Calculated properties

We ran r2SCAN meta-GGA on AsRhS in #198 (remark: without LO-TO splitting) and found that its maximum zone-center phonon frequency (no LO-TO splitting) is 384 cm^-1. When holes in β′-MoO3 in P21/c is calculated with r2SCAN with spin–orbit coupling, the Seebeck coefficient S at room temperature and doping concentration 1e+18 cm⁻³ is 722 μV K⁻¹, the Seebeck coefficient S at room temperature and doping concentration 1e+19 cm⁻³ is 523 μV K⁻¹, the Seebeck coefficient S at room temperature and doping concentration 1e+20 cm⁻³ is 325 μV K⁻¹ and the Seebeck coefficient S at room temperature and doping concentration 1e+21 cm⁻³ is 127 μV K⁻¹. We ran r2SCAN meta-GGA on Heusler Cu2MnSn and found that its total DOS at the Fermi energy calculated with SOC is 0.26 per eV per atom. We ran r2SCAN+U on orthorhombic Li2NiO2 and found that its mean Li on-site force constant is 83 N/m, its mean Ni on-site force constant is 354 N/m and its mean O on-site force constant is 232 N/m. We ran r2SCAN meta-GGA on IrSb2 in #14 and found that its static dielectric constant κ is 30. We ran r2SCAN meta-GGA on O6SbSr2Y in #14 and found that its percent change in lattice parameter a per 1% change in volume is 0.32, its per cent change in b-axis length for a unit-cell volume change of 1 per cent is 0.35 and its relative change in cell parameter c (%) for a relative volume change of 1% is 0.33. We ran HSE06 with spin–orbit coupling on Ge2W in #139 and found that its undoped Seebeck coefficient at room temperature in the density-of-states scattering model is 3 μV K⁻¹, its undoped Seebeck coefficient at 600 K in the density-of-states scattering model is -5 μV K⁻¹ and its undoped Seebeck coefficient at 900 K in the density-of-states scattering model is -13 μV K⁻¹. When B10Na2O17Tl2 in #15 is calculated with r2SCAN meta-GGA, the rms displacement u_rms of Na along [100] at T = 298 K is 0.138 Å, the rms displacement u_rms of Na along [010] at T = 298 K is 0.134 Å, the root mean square atomic displacement (Na, ∥ c, 298 K) is 0.126 Å, the rms displacement u_rms of Tl along [100] at T = 298 K is 0.162 Å, the rms displacement u_rms of Tl along [010] at T = 298 K is 0.177 Å and the root mean square atomic displacement (Tl, ∥ c, 298 K) is 0.206 Å. We ran HSE06 hybrid DFT on the Mg 2p3/2 core level of trirutile MgO6Ta2 and found that its core-electron binding energy (CEBE) measured from the VB top is 47.10 eV. When AsKO2 in #57 is calculated with HSE06 hybrid DFT, the clamped-ion dielectric permittivity ε(∞) is 2.92, the optical refractive index is 1.71, the refractive index anisotropy (Δn) is 0.179, the below-gap reflectance is 0.068 and the αel is 6.71 Å³ per formula unit. We ran r2SCAN with spin–orbit coupling on conduction electrons in BeNaSb in #194 (remark: The undoped crystal's own electrons and holes change the coefficient by 10 μV/K or more up to 10¹⁸ per cm³ at 900 K, and the second set's often at heavier doping and lower temperature too. Those values hang on the gap, and on giving electrons and holes the same relaxation time. r2SCAN usually makes a gap too narrow. HSE06 gives these bands a gap of 1.28 eV) and found that its Seebeck coefficient S at room temperature and doping concentration 1e+18 cm⁻³ is -592 μV K⁻¹, its Seebeck coefficient S at room temperature and doping concentration 1e+19 cm⁻³ is -394 μV K⁻¹, its Seebeck coefficient S at room temperature and doping concentration 1e+20 cm⁻³ is -204 μV K⁻¹ and its Seebeck coefficient S at room temperature and doping concentration 1e+21 cm⁻³ is -77 μV K⁻¹. We ran r2SCAN+rVV10 on AgGaSe4Si in #82 (temp. 300 K) and found that its phonon frequency below which 50% of the heat is carried is 25 cm^-1 and its phonon frequency below which 90% of the heat is carried is 74 cm^-1.